DFT results

Crystal & Space group & Theory & Formation energy [eV/atom] \\
\hline
CdSiCl6 & R-3 & PET-MAD-S 1.6 (machine-learned potential) & -1.17 \\